Computed values

compound	space group	functional	remark	result
SrNiAl2	R3m	PBEsol	-	compression modulus 59 GPa
La2Co3RhPt6	C2/m	r2SCAN	not the ground state	density 13.53 g/cm^3; mean NN distance 2.661 Å; lattice parameter a 10.81 Å; lattice parameter b 8.636 Å; c-axis length 5.111 Å; angle β between the conventional lattice vectors a and c 117.3 deg